{"compound": "Ce₃AlTiS₇", "space_group": "#173", "method": "r²SCAN", "Al–S nearest-neighbor distance [Å]": 2.24, "Ti–S nearest-neighbor distance [Å]": 2.52, "Ce–S nearest-neighbor distance [Å]": 2.88}
{"compound": "BaAg₂Bi₂", "space_group": "#139", "method": "r²SCAN+rVV10", "Ag–Bi nearest-neighbor distance [Å]": 2.90, "Ba–Bi nearest-neighbor distance [Å]": 3.76}
{"compound": "ScTa₅C₅", "space_group": "#12", "method": "r²SCAN", "Ta–C nearest-neighbor distance [Å]": 2.13, "Sc–C nearest-neighbor distance [Å]": 2.25}
{"compound": "Co3Ni2", "space_group": "R-3m", "method": "r²SCAN", "shortest Co–Co bond length [Å]": 2.47, "shortest Ni–Ni bond length [Å]": 2.47}
{"compound": "ScHfZn4", "space_group": "Pmmm", "method": "r²SCAN", "shortest Zn–Zn bond length [Å]": 2.47, "Hf–Zn nearest-neighbor distance [Å]": 2.93, "Sc–Zn nearest-neighbor distance [Å]": 2.94}
{"compound": "CaSn₂P₂", "space_group": "#194", "method": "r²SCAN+rVV10", "Sn–P nearest-neighbor distance [Å]": 2.67, "Ca–P nearest-neighbor distance [Å]": 2.91}
{"compound": "Na₂PmYTe₄", "space_group": "#10", "method": "r²SCAN+rVV10", "Y–Te nearest-neighbor distance [Å]": 3.09, "Pm–Te nearest-neighbor distance [Å]": 3.14, "Na–Te nearest-neighbor distance [Å]": 3.19}
{"compound": "Ca6Si2O", "space_group": "P21/c", "method": "r²SCAN", "Ca–O nearest-neighbor distance [Å]": 2.40, "Ca–Si nearest-neighbor distance [Å]": 3.00}
{"compound": "Pu4PI5", "space_group": "C2/m", "method": "r²SCAN+U", "Pu–P nearest-neighbor distance [Å]": 2.86, "Pu–I nearest-neighbor distance [Å]": 3.19}
{"compound": "AuZnGa₄", "space_group": "#16", "method": "r²SCAN", "Zn–Ga nearest-neighbor distance [Å]": 2.51, "shortest Ga–Ga bond length [Å]": 2.65, "Au–Ga nearest-neighbor distance [Å]": 2.69}
{"compound": "SrCoF₄", "space_group": "#4", "method": "r²SCAN+U", "Co–F nearest-neighbor distance [Å]": 2.01, "Sr–F nearest-neighbor distance [Å]": 2.45}
{"compound": "MnF₄", "space_group": "#14", "method": "r²SCAN+U+rVV10", "Mn–F nearest-neighbor distance [Å]": 1.70}
{"compound": "K₂Co₃S₄", "space_group": "#69", "method": "r²SCAN", "Co–S nearest-neighbor distance [Å]": 2.19, "K–S nearest-neighbor distance [Å]": 3.30}
{"compound": "Hf2ZrMn", "space_group": "P4/mmm", "method": "r²SCAN", "Hf–Mn nearest-neighbor distance [Å]": 2.91, "shortest Zr–Zr bond length [Å]": 3.15}
{"compound": "Sc₂MoFe₃", "space_group": "#194", "method": "r²SCAN", "shortest Fe–Fe bond length [Å]": 2.47, "Mo–Fe nearest-neighbor distance [Å]": 2.55, "Sc–Fe nearest-neighbor distance [Å]": 2.92}
{"compound": "Na₂IrH₂F₈", "space_group": "#12", "method": "r²SCAN", "H–F nearest-neighbor distance [Å]": 0.96, "Ir–F nearest-neighbor distance [Å]": 1.92, "Na–F nearest-neighbor distance [Å]": 2.35}
{"compound": "TiFe₃Rh₄", "space_group": "#123", "method": "r²SCAN", "Fe–Rh nearest-neighbor distance [Å]": 2.60, "Ti–Rh nearest-neighbor distance [Å]": 2.62}
{"compound": "GeWF6", "space_group": "R-3", "method": "r²SCAN+U", "W–F nearest-neighbor distance [Å]": 1.98, "Ge–F nearest-neighbor distance [Å]": 2.24}
{"compound": "NaTlHfCl₆", "space_group": "#163", "method": "r²SCAN+rVV10", "Hf–Cl nearest-neighbor distance [Å]": 2.46, "Na–Cl nearest-neighbor distance [Å]": 2.76, "Tl–Cl nearest-neighbor distance [Å]": 3.14}
{"compound": "Sc₃Co₂Ni₇", "space_group": "#166", "method": "r²SCAN", "shortest Ni–Ni bond length [Å]": 2.38, "Co–Ni nearest-neighbor distance [Å]": 2.39, "Sc–Ni nearest-neighbor distance [Å]": 2.73, "Sc–Co nearest-neighbor distance [Å]": 2.76}
{"compound": "Sc₃Zr₃CuTe₂", "space_group": "#189", "method": "r²SCAN", "Zr–Cu nearest-neighbor distance [Å]": 2.65, "Zr–Te nearest-neighbor distance [Å]": 3.02, "Sc–Te nearest-neighbor distance [Å]": 3.04}
{"compound": "Ni₉Sn₂S₂", "space_group": "#119", "method": "r²SCAN", "Ni–S nearest-neighbor distance [Å]": 2.20, "shortest Ni–Ni bond length [Å]": 2.50, "Ni–Sn nearest-neighbor distance [Å]": 2.60}
{"compound": "elpasolite Rb₂KCrF₆", "method": "r²SCAN+U", "Cr–F nearest-neighbor distance [Å]": 1.91, "K–F nearest-neighbor distance [Å]": 2.49, "Rb–F nearest-neighbor distance [Å]": 3.13}
{"compound": "W2NiIr", "space_group": "Pmm2", "method": "r²SCAN", "W–Ni nearest-neighbor distance [Å]": 2.66, "W–Ir nearest-neighbor distance [Å]": 2.67}